Simulation summary

[r²SCAN on HSE06 geometries] sapphire (alumina), rhodium atom occupying an aluminum lattice site (Rh_{Al}), charge -2, spin 1, about C3 symmetry, nucleus: O with 3 Al at 1.78 to 1.91 Å and 1 Rh at 2.27 Å, 2.27 Å from the atom with the most spin, mean of 3 alike: oxygen-17 quadrupole coupling constant (QCC) = 2.31 MHz, Voronoi atomic spin population ρ = 0.067 electrons